Computed values

With HSE06, we obtain for the Cu-Al pair (Cu_i–Al_Si) in low quartz (silica) (charge +1, spin 1/2, about C1 symmetry, nucleus: O with 2 Si at 1.63 to 1.66 Å, 2.4 Å from the atom with the most spin) a ¹⁷O Fermi contact term of -9.40 MHz, an A_dip(¹⁷O) (A∥ = A_iso + 2A_dip) of -3.54 MHz, a ¹⁷O quadrupolar coupling constant C_Q of -4.91 MHz, an EFG asymmetry (V_xx − V_yy)/V_zz of 0.59, a spin density integrated over the atom's Voronoi cell of 0.016 electrons and a spin-up minus spin-down s occupation in the atom's PAW sphere of 0.001 electrons.
With DD-PBE0 on HSE06 geometries, we obtain for a native O interstitial (O_i) in HfO2 (hafnium oxide) (Pca2_1) (charge +1, spin 1/2, about C1 symmetry, nucleus: O with 3 Hf at 2.06 to 2.16 Å, 3.38 Å from the atom with the most spin) (remark: this charge is never the stable one; the electron may be partly the host's own) a ¹⁷O Fermi contact term of -4.30 MHz, an A_dip(¹⁷O) (A∥ = A_iso + 2A_dip) of -4.21 MHz, a ¹⁷O quadrupolar coupling constant C_Q of 1.82 MHz and a spin density integrated over the atom's Voronoi cell of 0.023 electrons.